Calculated properties

ZnSe (F-43m), APB on (110), after in-plane rigid-body translation from the ideal structure, hole concentration 10×10²⁰ cm⁻³ | HSE06 on r2SCAN geometries (remark: not checked against measurements; the cell has little or no gap) | fault energy per unit area 1556 mJ/m²
Os (P63/mmc), I1 stacking fault on (0001), normal strain of +3% across the plane (positive = tensile), σ⊥ held at the resulting value and its work included | LDA on r2SCAN geometries (remark: not checked against measurements) | fault energy per unit area 327 mJ/m²